Crystal, Space group, System, Theory, Remark, Binding energy Eb (positive values indicate an attractive interaction) [eV]
copper, Fm-3m, "pair of substitutional In and Rh atoms on the Cu sublattice, 108-site supercell, pair separation 2.63 Å, lattice-site separation 2.53 Å, 4 common host neighbors", PBEsol on rescaled r2SCAN geometries, the same calculation in r2SCAN missed its lab check on indium's pairs in Cu and Ag, 0.128